Computed values

We ran HISS on a (110)-oriented film of Mg-Mn-Rh-Pt compound MgMnRhPt (thickness ≈ 9 Å, Zn substituted for the outermost Mg) and found that its work function φ is 4.53 eV.

We ran HSEsol on the (100) surface of Pt4Ni5 (space group I4/mmm) (7.8 Å film) (remark: doubtful: the cells may be in different spin or electronic states, so their differences needn't come from the stated change) and found that its work function φ is 4.51 eV.